Computed values

Compound	Case	Method	Remark	Result
N_ad on the (111) face of Mo	N coverage 9.7 atoms/nm² (5 per cell), most weakly bound adatom at its most stable site, the rest staying adsorbed	rev-vdW-DF2	the layer reconstructs the surface, and other reconstructions may be lower	N height above the topmost atoms of the clean surface 1.99 angstrom; N–Mo NN distance 1.84 angstrom; distance from N to its nearest N neighbor in the adlayer 2.85 angstrom; net Bader charge of N -1.04 e
N_ad on the (10-11) face of Ru	1.5 × 10¹⁴ N atoms/cm², lowest-energy position	rev-vdW-DF2	-	N height above the topmost atoms of the clean surface 0.68 angstrom; N–Ru NN distance 2.02 angstrom; net Bader charge of N -0.92 e